[DFT-r2SCAN] SnHfRb₂Cs₆O₈ in P2₁: energy of formation = -1.93 eV per atom